DFT (r2SCAN) predicts that tetragonal TaFe3 (P4/mmm, tetragonal) has a shear modulus of 74 GPa and a Young's modulus of 196 GPa.